Simulation summary

| crystal | symmetry | system | method | electronic density of states near the Fermi level (within about 0.4 eV) [states/eV per atom] |
|---|---|---|---|---|
| Mo7Nb | R-3m, No. 166 | neutral antisite niobium on the molybdenum sublattice (site 1 of 3), 32-atom cell | DFT-HSE06 | 0.398 |
| Zr2Al4C5 | C2/m, No. 12 | sulfur incorporated on the carbon sublattice (next to 6 Zr), 1 in 15 | HISS | 0.082 |